Computed values

At the r2SCAN+rVV10 level, Bi₂La (Cmce, no. 64) shows a formation enthalpy of -0.9 eV/atom. According to r2SCAN, Ni3B (R-3c) has a formation enthalpy of -0.1 eV/atom. Measurements on Ni3B (orthorhombic, Pnma) find a formation enthalpy of -88.9 kJ/mol (298 K). According to r2SCAN+D4, AgLiSe (P4/nmm, no. 129) has a B0 of 48 GPa. At the Meep, on r2SCAN with the gap of HSE06 level, BiBaO₂I (I4₁/amd, no. 141) shows a WGP extinction ratio at 193 nm of 35.5 dB and a TM transmittance of the wire-grid polarizer at 193 nm of 22 %.